DFT results

NpPt2 (space group No. 227)
functional: DFT (LDA)
formation energy: -0.39 eV per atom

Ru2Al3 (space group No. 139), -0.5% biaxial strain parallel to (001)
functional: DFT-r2SCAN
lattice constant a: 3.062 Å
lattice constant c: 14.32 Å
density: 7.001 g/cm³
mean distance to the nearest neighbour: 2.533 Å
shortest distance from Ru to its first shell of neighbours: 2.505 Å
longest distance from Ru to its first shell of neighbours: 3.062 Å

D0a TaNi3, -1.5% biaxial strain parallel to (001)
functional: OFR2
calculated band gap: 0.00 eV

SrCaS2O8 (space group No. 148)
functional: WC
hole mass (harmonic mean over directions): 2.801 m_e